{"formula": "adsorbed gold atom on freestanding single-layer WS2 (2H phase) under a biaxial tensile strain of 4%", "xc": "DFT-HSE06", "remark": "such sites, shapes and spins missed their lab check", "Δz of Au above the outermost atomic plane (q = 0) [Å]": 2.38, "net Bader charge of Au in the 0 charge state [e]": -0.07}